First-principles data

Si$_5$C$_7$ in Amm2, #38, at 2 GPa by rev-vdW-DF2 -> distance from C to its farthest first-shell neighbor 1.759 angstrom, volume change -6.272 %
Ge6SiC5 in Cm, at 4 GPa by r²SCAN -> distance from C to its farthest first-shell neighbor 2.184 angstrom, volume change -2.923 %
Nb$_3$TaC$_2$N$_2$ in Pmm2, #25 by GGA-PBE -> distance from C to its farthest first-shell neighbor 2.228 angstrom
silicon carbide (SiC) in Amm2, #38, +2% biaxial strain in the (001) plane by GGA-PBEsol -> distance from C to its farthest first-shell neighbor 1.906 angstrom, perpendicular strain ε$_⊥$ along the (001) normal -1.281 %
GeSi8C in Imm2 by GGA-PBE -> distance from C to its farthest first-shell neighbor 2.106 angstrom
Si4CGe3 in Amm2, -0.5% uniaxial strain along [010] by GGA-PBEsol -> distance from C to its farthest first-shell neighbor 2.120 angstrom, average Poisson strain 0.127 %
TaSi$_3$C$_2$Ge$_2$ in Pm, #6, +0.8% uniaxial strain along [100] by GGA-PBE -> distance from C to its farthest first-shell neighbor 1.891 angstrom
Ge3C5 in Cm, at 6 GPa by rev-vdW-DF2 -> distance from C to its farthest first-shell neighbor 1.747 angstrom, volume change -8.430 %
MoZr$_2$HfC$_2$N$_2$ in Cm, #8, +0.75% biaxial strain in the (001) plane by r²SCAN -> distance from C to its farthest first-shell neighbor 2.467 angstrom, perpendicular strain ε$_⊥$ along the (001) normal -0.565 %
Nb$_2$Ta$_2$C$_2$TeS in Pmm2, #25 by GGA-PBE -> distance from C to its farthest first-shell neighbor 2.374 angstrom
Si$_3$Ge$_2$C$_3$ in Cmm2, #35, -1.5% biaxial strain in the (001) plane by GGA-PBE -> distance from C to its farthest first-shell neighbor 2.077 angstrom, perpendicular strain ε$_⊥$ along the (001) normal 1.072 %
RuSc$_3$C$_4$ in Immm, #71 by GGA-PBEsol -> distance from C to its farthest first-shell neighbor 1.429 angstrom